compound, symmetry, case, functional, result
Cd₅Se₃Te₂, Imm2, -, GGA-PBEsol, formation energy -0.5 eV/atom
Ir₂NiGe₄, -, "slab model of the (001) surface, about 11 Å thick (on the ordered crystal's own axes), with Co for the outermost Ir", GGA-PBEsol, mean distance to the nearest neighbour 2.347 Å; height between the outermost atoms 8.404 Å; distance from a replaced site to the nearest atom of the rest of the film 2.288 Å